{"compound": "In5Te6", "space_group": "C2/m", "system": "neutral C interstitial, 33-atom cell", "method": "r2SCAN", "maximum atomic displacement in the host lattice [Å]": 0.999}
{"compound": "CuBaO6I", "space_group": "P312, No. 149", "system": "neutral interstitial Li atom, 54-site supercell", "method": "r2SCAN", "maximum atomic displacement in the host lattice [Å]": 0.158}
{"compound": "TaLaN2O", "space_group": "Pmc2_1, No. 26", "system": "neutral native O interstitial, 40-site supercell", "method": "PBEsol", "maximum atomic displacement in the host lattice [Å]": 0.432}
{"compound": "AlGa5NP5", "space_group": "Pm, No. 6", "system": "neutral P-on-Ga antisite defect (site 1 of 5), 24-site supercell", "method": "r2SCAN", "maximum atomic displacement in the host lattice [Å]": 0.246}